Computed values

As on Si's site next to interstitial H in α-quartz SiO2 (P3221) (charge +1, spin 1/2, about C1 symmetry, nucleus: As with 4 O at 1.71 to 2.20 Å, part of the defect and with the most spin) was studied in r2SCAN on HSE06 geometries (remark: this charge is never the stable one), where its quadrupole coupling constant e²qQ/h of ⁷⁵As equals -78.2 MHz and its local spin population from Voronoi analysis equals 0.388 electrons.